- LiN₄ReSr₂ [P2₁/m, #11]: HSE06 hybrid DFT calculated direct band gap 2.86 eV
- Sc2Ni2Sb [P4/mbm]: r2SCAN meta-GGA ρ_calc 6.50 g/cm^3, formation energy with respect to competing phases 149 meV/atom, atomisation energy per atom 4.61 eV atom⁻¹, N(EF) 0.77 per eV per atom
- Cs2Cu3ZrF12 [R-3m]: HSE06 hybrid DFT site magnetic moment (max.) 0.83 μB, saturation magnetization 0.04 T, energetic preference for ferromagnetism over the lowest-lying alternative ordering -20 meV per magnetic atom
- AlLa₂MoO₆ [P2₁/c, #14]: r2SCAN meta-GGA ρ_calc 6.82 g/cm^3, formation energy with respect to competing phases 79 meV/atom, atomisation energy per atom 6.58 eV atom⁻¹
- Cs2HgGeTe4 [I-42m]: r²SCAN+rVV10 ρ_calc 5.76 g/cm^3, formation energy with respect to competing phases 1 meV/atom, atomisation energy per atom 2.71 eV atom⁻¹
- CuNiSb₃Zn₃ [P3m1, #156]: r2SCAN meta-GGA mean atomic volume 18.9 Å³/atom
- YbAs2O4Cl [Pnc2]: r2SCAN meta-GGA (remark: the magnetic order is undecided) site magnetic moment (max.) 0.91 μB, saturation magnetization 0.10 T, modulus of the electron spin polarization P(EF) 73 %, energetic preference for ferromagnetism over the lowest-lying alternative ordering 0.0 meV per magnetic atom
- Ba₃O₆Tm₂ [R3, #146]: r2SCAN meta-GGA mean atomic volume 18.1 Å³/atom